First-principles data

Task: estimate the HSE06 result for the (010) surface plane of Pt₂GeBi (Pbcm, No. 57) (10.9 Å film).
Answer: work function Φ 4.41 eV